Calculated properties

compound  system  functional  remark  result
RhH(CO)4 on Rh(111) with 7.9 preadsorbed CO per nm²  simulation cell of 1.01 nm² in the surface plane  RPBE//rev-vdW-DF2  the same calculation in rev-vdW-DF2 missed its lab check on clean surfaces; a bond is so stretched that an adsorbate may be little more than its pieces; a ligand is bound by another atom than usual; a pose with a barely broken bond is lower; an adsorbed state may be short-lived  adsorption energy (negative if bound) 0.07 eV
chd adsorbed on Ru(0001) precovered with 1.9 (MeCp) per nm²  1.59 nm² cell, chd: 1,3-cyclohexadiene  optB88-vdW//rev-vdW-DF2  the same calculation in rev-vdW-DF2 missed its lab check on clean surfaces  adsorption energy (negative if bound) -1.96 eV
ZrCp(NMe2)3 adsorbed on hydroxylated wurtzite ZnO(0001), with 5.6 bridging OH per nm²  molecularly adsorbed at 0.92 per nm²  RPBE-D3//r2SCAN+rVV10  not checked against measurements; partly dissociated, with a bond stretched by over 18%; the slab has an unscreened polarization field; a bond of the surface opens  adsorption energy (negative if bound) -2.34 eV
ZrCp(NMe2)3 adsorbed on amorphous Al2O3 with 7.2 F per nm²  coverage 0.45 per nm², intact  r2SCAN+rVV10  not checked against measurements; one small patch, and a learned potential made the glass; the surface is metastable, as it has a lower form; a bond of the surface opens  adsorption energy (negative if bound) -2.39 eV
atomic I adsorbed on Si-terminated MnP-type RhSi(011) (axes b < a < c) precovered with 8.2 I per nm²  simulation cell of 1.58 nm² in the surface plane  rev-vdW-DF2  this method missed its lab check on clean surfaces; the layer rearranges into a higher form than its reference, and a lower one may exist  adsorption energy (negative if bound) -1.26 eV; change in adsorption energy from the clean surface (positive if weaker) 1.31 eV
Ru(EtCp)2 adsorbed on fluorinated rutile TiO2(110), with 5.2 terminal F and 5.2 bridging F per nm²  molecularly adsorbed at 0.87 per nm²  rev-vdW-DF2//r2SCAN+rVV10  not checked against measurements; the gap nearly closes, so it's sensitive to the cell and method; depends on the slab's thickness; the surface is metastable, as it has a lower form  adsorption energy (negative if bound) -1.24 eV
Al(CH3CH(CH2)CH3)Cl2* on Al-terminated NiAl(100)  -  RPBE//rev-vdW-DF2  the same calculation in rev-vdW-DF2 missed its lab check  adsorption energy (negative if bound) -1.59 eV; formation energy (against Al(s), CH4(g), HCl(g) and H2(g)) -0.53 eV
HNMe2 adsorbed on 4H-SiC(000-1), with one H on each top C atom  molecularly adsorbed at 1.02 per nm²  ωB97M-V//r2SCAN+rVV10  not checked against measurements  adsorption energy (negative if bound) -0.36 eV
adsorbed Si2Cl6 on the silicon-terminated (111) surface of NiSi2 already bearing 5.2 CO per square nanometer  simulation cell of 1.15 nm² in the surface plane  RPBE//rev-vdW-DF2  the same calculation in rev-vdW-DF2 missed its lab check on clean surfaces  adsorption energy (negative if bound) 0.47 eV; change in adsorption energy from the clean surface (positive if weaker) 0.09 eV
Al(C2H5)3 adsorbed on Al-terminated RuAl(100) precovered with 1.9 chd per nm²  1.61 nm² cell, chd: 1,3-cyclohexadiene  rev-vdW-DF2  this method missed its lab check on clean surfaces  adsorption energy (negative if bound) -1.70 eV
SiH3CH3 adsorbed on Si-terminated PtSi(011) (axes b < a < c) precovered with 3.8 CH2CHCH2 per nm²  simulation cell of 1.58 nm² in the surface plane  rev-vdW-DF2  this method missed its lab check on clean surfaces  adsorption energy (negative if bound) -0.37 eV; change in adsorption energy from the clean surface (positive if weaker) -0.06 eV
MoO2Br2 on Si-precovered (17.7 nm⁻²), Si-terminated Mo3Si(110)  simulation cell of 1.35 nm² in the surface plane  RPBE//rev-vdW-DF2  the same calculation in rev-vdW-DF2 missed its lab check on clean surfaces; the surface itself rearranges; an adsorbed state may be short-lived; the search may have missed a lower arrangement of the layer  adsorption energy (negative if bound) -0.73 eV
Si2Cl6 adsorbed on Si-terminated C54-TiSi2(111) precovered with 3.7 N(CH3)2 per nm²  1.36 nm² cell  rev-vdW-DF2  this method missed its lab check on clean surfaces  adsorption energy (negative if bound) -0.48 eV; change in adsorption energy from the clean surface (positive if weaker) 0.01 eV
Ta(NtBu)(NEt2)3 adsorbed on hydroxylated bixbyite In2O3(111), with 3.4 bridging OH per nm²  molecularly adsorbed at 0.56 per nm²  r2SCAN+rVV10  not checked against measurements  adsorption energy (negative if bound) -1.58 eV
OH adsorbed on Si(111)-(1×1)-F with monolayer F termination of the top Si atoms  molecularly adsorbed at 0.87 per nm²  ωB97M-V//r2SCAN+rVV10  not checked against measurements; an idealized termination; a bond of the surface opens  adsorption energy (negative if bound) -2.48 eV
MoH2Cp2 adsorbed on Mo(321) precovered with 10.8 O per nm²  1.67 nm² cell  optB88-vdW//rev-vdW-DF2  the same calculation in rev-vdW-DF2 missed its lab check on clean surfaces; an adsorbate's ring lies on the surface, and has nearly left its metal; an adsorbed state may be short-lived; it may split as it lands  adsorption energy (negative if bound) -1.40 eV; change in adsorption energy from the clean surface (positive if weaker) 2.92 eV